Simulation summary

Within DFT-PBEsol, neutral Mg on the Sb site (8-fold site) in MgLaSb2 [P4/nmm] (vs. pure elements, 32 atoms/cell) is found to have a formation energy of 1.09 eV.